First-principles data

Compound & Space group & Method & Result \\
\hline
Ge2 Mn3 V2 & R3m & r2SCAN & ε′(633 nm) 11; imaginary part of the dielectric function at 633 nm 23 \\
LaCuGa & P-6m2 & r2SCAN & Bader partial charge averaged over La sites 1.44 e; Bader partial charge averaged over Cu sites -0.66 e; Bader partial charge averaged over Ga sites -0.78 e \\
Sr4Si2O7F2 & P21/c & r2SCAN & electron band mass 0.52 m0 \\
Co1 H3 Zr1 & Cmcm & r2SCAN & Zr 4d partial density of states at the Fermi level per eV per Zr atom 0.50; Co 3d partial density of states at the Fermi level per eV per Co atom 0.44; H 1s partial density of states at the Fermi level per eV per H atom 0.008 \\